DFT results

clean Ge(001)-(2×1) surface with Si as the topmost atomic layer, reaction SiH2Cl2(g) → SiH2Cl* + Cl* (dissociative adsorption; the two halves go to the two atoms of one dimer) at whichever two nearby dimer atoms give the lowest path (bare Si and bare Si), 2.56 nm² surface cell | transition-state theory on rev-vdW-DF2//r²SCAN+rVV10 (remark: r2SCAN+rVV10 missed its lab check on barriers) | log10 of the rate of crossing the barrier in s⁻¹ (from the gas at 1 Torr, per free site, 300 °C): 2.8 | log10 of the rate of crossing the barrier in s⁻¹ (from the gas at 1 Torr, per free site, 400 °C): 2.5 | log10 of the rate of crossing the barrier in s⁻¹ (from the gas at 1 Torr, per free site, 500 °C): 2.4 | log10 of the rate constant of crossing the barrier in s⁻¹ (from the adsorbed state, 300 °C): 11.4 | log10 of the rate constant of crossing the barrier in s⁻¹ (from the adsorbed state, 400 °C): 11.5 | log10 of the rate constant of crossing the barrier in s⁻¹ (from the adsorbed state, 500 °C): 11.5
fragmentation of a C6 chain adsorbed on Al/Co-terminated CoAl(110) into surface-bound CCCC and C2, chain-C6: a chain of bare carbon atoms | harmonic transition-state theory on r²SCAN+rVV10//rev-vdW-DF2 (remark: the same calculation in rev-vdW-DF2 missed its lab check on barriers; the program warned about an electronic state; the barrier may be too low, as DFT didn't follow the whole path; the slab's lower magnetic state isn't used) | log10 of the backward rate constant in s⁻¹ (300 °C, per site at unit coverages): 0.9